Simulation summary

Within r²SCAN+U, LiCoRuF₆ (P3̄1c, No. 163) is found to have a mean electron mass of 17.00 m_e.
K2YbBe2F8 (R-3m) was studied in r2SCAN meta-GGA, where its mean electron mass equals 0.56 m_e.
LiErSeS (R3m) was studied in r2SCAN meta-GGA, where its mean electron mass equals 0.46 m_e.
Within r2SCAN meta-GGA, Rb₃Tl₃SnO₈ (R3̄m, No. 166) is found to have a mean electron mass of 0.34 m_e.
GeSi (Pmma, No. 51) was studied in r2SCAN meta-GGA, where its mean electron mass equals 0.37 m_e.
CrHfVO6 (P42nm) was studied in r²SCAN+U, where its mean electron mass equals 1.80 m_e.
Within r²SCAN+U, BeNiGe₂O₆ (C2/c, No. 15) is found to have a mean electron mass of 0.41 m_e.
Na₃LiBi₂O₆ (C2/m, No. 12) was studied in r2SCAN meta-GGA, where its mean electron mass equals 3.10 m_e.